First-principles data

K2AgPBr6 (R-3) by r2SCAN+rVV10 → ρ_calc 3.97 g/cm³, energy relative to competing phases 47 meV per atom, E_coh 2.74 eV/atom
Y2(CN2)3 (C2/m) by rev-vdW-DF2 → ρ_calc 3.55 g/cm³